Q: What does optB88-vdW give for Li₃NaH₄Se₄ (C2, No. 5) (remark: doubtful: it includes the strain energy of another functional's geometry)?
A: The mixing energy relative to LiHSe and NaHSe in the Cc structure is 5.353 meV/atom.